First-principles data

With a hydrogen-like model (on r2SCAN's band mass), we obtain for lanthanum substituting for calcium in CaCdO2 (Fd-3m) (remark: a hydrogen-like estimate) a HSE06 lanthanum donor ionization energy of 0.02 eV and a depth of the deepest CTL from the closest band edge (HSE06 hybrid functional) of 0.02 eV.